Calculated properties

## Y3Cu3Sb4 (I-43d, No. 220)
a learned potential, Reuss's bound at 300 K, on a structure that the potential relaxed and DFT didn't results
Reuss bulk modulus at 300 K by a learned potential: 83 GPa

## NbPtGe (Pnma, No. 62)
PET-OMAD, Reuss's bound at 300 K (on a structure that the potential relaxed and DFT didn't) results
Reuss bulk modulus at 300 K by a learned potential: 175 GPa

## PdPt4Cd4 (I4/mmm, No. 139)
a learned potential, Reuss's bound at 300 K, on a structure that the potential relaxed and DFT didn't results
Reuss bulk modulus at 300 K by a learned potential: 158.2 GPa

## HfZr (Pmma, No. 51)
PET-OMAD, Reuss's bound at 300 K (on a structure that the potential relaxed and DFT didn't) results
Reuss bulk modulus at 300 K by a learned potential: 92 GPa

## Pt2AlTaO8 (Immm, No. 71)
a learned potential, Reuss's bound at 300 K, on a structure that the potential relaxed and DFT didn't results
Reuss bulk modulus at 300 K by a learned potential: 250.9 GPa

## Mg2Pd5CdBi2 (R3m, No. 160)
a learned potential, Reuss's bound at 300 K, on a structure that the potential relaxed and DFT didn't results
Reuss bulk modulus at 300 K by a learned potential: 104.7 GPa

## CaLaON (F-43m, No. 216)
a learned potential, Reuss's bound at 300 K, on a structure that the potential relaxed and DFT didn't results
Reuss bulk modulus at 300 K by a learned potential: 104.6 GPa

## HfTi2O3 (P-62m, No. 189)
PET-OMAD, Reuss's bound at 300 K (on a structure that the potential relaxed and DFT didn't) results
Reuss bulk modulus at 300 K by a learned potential: 199 GPa

## NaHgBi (P63mc, No. 186)
PET-OMAD, Reuss's bound at 300 K, on a structure that the potential relaxed and DFT didn't results
Reuss bulk modulus at 300 K by a learned potential: 26.9 GPa

## MoSiP (C2/m, No. 12)
PET-OMAD, Reuss's bound at 300 K (on a structure that the potential relaxed and DFT didn't) results
Reuss bulk modulus at 300 K by a learned potential: 162 GPa

## Lu2Ni3Zn14 (R-3m)
a learned potential, Reuss's bound at 300 K, on a structure that the potential relaxed and DFT didn't results
Reuss bulk modulus at 300 K by a learned potential: 95.9 GPa

## rhombohedral praseodymium orthoaluminate
a learned potential, Reuss's bound at 300 K, on a structure that the potential relaxed and DFT didn't results
Reuss bulk modulus at 300 K by a learned potential: 201.1 GPa